{"formula": "trigonal CuPd", "sg": "P3m1", "xc": "rev-vdW-DF2", "electronic density of states near the Fermi level (within about 0.2 eV) [states/eV per atom]": 0.623, "average Fermi velocity [10⁵ m/s]": 5.036}
{"formula": "tetragonal TaRu₂Si", "sg": "P4/mmm", "xc": "r2SCAN meta-GGA", "electronic density of states near the Fermi level (within about 0.2 eV) [states/eV per atom]": 0.602, "average Fermi velocity [10⁵ m/s]": 4.789, "isotropically averaged Drude plasma energy [eV]": 5.865, "unscreened plasma energy in the basal plane [eV]": 6.757, "Drude plasma energy ħω_p along the c axis [eV]": 3.445, "directionally averaged resistivity–mean free path product [10⁻¹⁶ Ω m²]": 8.801}
{"formula": "monoclinic Ca₂HfZrAs₄", "sg": "P2/m", "xc": "r2SCAN meta-GGA", "electronic density of states near the Fermi level (within about 0.2 eV) [states/eV per atom]": 0.110}
{"formula": "tetragonal AlW₄", "sg": "I4/m", "xc": "DFT-LDA", "electronic density of states near the Fermi level (within about 0.2 eV) [states/eV per atom]": 0.499}
{"formula": "tetragonal Nb₂Tl", "sg": "I4/mmm", "xc": "optB88-vdW", "electronic density of states near the Fermi level (within about 0.2 eV) [states/eV per atom]": 0.838, "average Fermi velocity [10⁵ m/s]": 3.438}
{"formula": "VNbC2", "sg": "I41/amd", "xc": "r2SCAN meta-GGA", "electronic density of states near the Fermi level (within about 0.2 eV) [states/eV per atom]": 0.503}
{"formula": "rhombohedral MgMoBr₆", "sg": "R3̄", "xc": "DFT-LDA", "electronic density of states near the Fermi level (within about 0.2 eV) [states/eV per atom]": 0.486, "spin polarization near the Fermi level [%]": 99.91, "max. atomic spin moment ms [μ_B]": 1.544}
{"formula": "monoclinic HgSn₂ZnTe₄", "sg": "C2/m", "xc": "DFT-LDA", "electronic density of states near the Fermi level (within about 0.2 eV) [states/eV per atom]": 0.399}
{"formula": "LiPtIn2", "sg": "Fm-3m", "xc": "vdW-DF", "electronic density of states near the Fermi level (within about 0.2 eV) [states/eV per atom]": 0.253, "average Fermi velocity [10⁵ m/s]": 10.91}
{"formula": "hexagonal Ca₃Al₄Cd₂", "sg": "P6̄2m", "xc": "r2SCAN meta-GGA", "remark": "doubtful", "electronic density of states near the Fermi level (within about 0.2 eV) [states/eV per atom]": 0.398}
{"formula": "base-centered orthorhombic (BCO) NiTi", "case": "-0.5% biaxial strain in the (001) plane", "xc": "WC", "electronic density of states near the Fermi level (within about 0.2 eV) [states/eV per atom]": 0.686, "average Fermi velocity [10⁵ m/s]": 2.130}
{"formula": "Ta2NbRe", "sg": "Fm-3m", "xc": "HSE06 hybrid DFT", "electronic density of states near the Fermi level (within about 0.2 eV) [states/eV per atom]": 0.699, "average Fermi velocity [10⁵ m/s]": 6.760}
{"formula": "hexagonal LaPd₂Al₃", "sg": "P6/mmm", "xc": "rMS-RPBEl", "electronic density of states near the Fermi level (within about 0.2 eV) [states/eV per atom]": 0.479}
{"formula": "La2InSi", "sg": "Fm-3m", "xc": "r2SCAN meta-GGA", "electronic density of states near the Fermi level (within about 0.2 eV) [states/eV per atom]": 0.781, "average Fermi velocity [10⁵ m/s]": 4.107, "isotropically averaged Drude plasma energy [eV]": 4.090, "directionally averaged resistivity–mean free path product [10⁻¹⁶ Ω m²]": 17.68}
{"formula": "tetragonal Ta₂Ru", "sg": "I4/mcm", "xc": "r2SCAN meta-GGA", "electronic density of states near the Fermi level (within about 0.2 eV) [states/eV per atom]": 0.897, "isotropically averaged Drude plasma energy [eV]": 3.522, "unscreened plasma energy in the basal plane [eV]": 3.386, "Drude plasma energy ħω_p along the c axis [eV]": 3.779, "directionally averaged resistivity–mean free path product [10⁻¹⁶ Ω m²]": 13.51, "ρλ figure of merit for basal-plane transport [10⁻¹⁶ Ω m²]": 14.23}
{"formula": "IrCuZnGa", "sg": "I-4m2", "xc": "r2SCAN+SOC", "electronic density of states near the Fermi level (within about 0.2 eV) [states/eV per atom]": 0.308, "average Fermi velocity [10⁵ m/s]": 7.052}